Within HSE06 with spin-orbit coupling, Li5GaSe4 [I-42m] is found to have a spin-orbit split-off energy Δ_SO (HSE06) of 0.427 eV, a HSE06 spin-splitting energy ΔE at the VBM of 0.000 meV, a Rashba spin-orbit coupling parameter at the top of the valence band in HSE06 of 0.02 eV Å and a HSE06 VBM valley splitting of 0.000 meV.
Within r2SCAN, Cs2Ba(O2)2 [Fddd] is found to have a calculated density of 4.32 g/cc and an energy of cohesion of 3.65 eV per atom.
YbAsO4 [I41/amd] was studied in r2SCAN, where its maximum on-site magnetic moment equals 0.97 μB and its magnetization equals 0.00 T.
RbYS2 [R-3m] was studied in PBE, where its ΔE_f equals -1.89 eV per atom.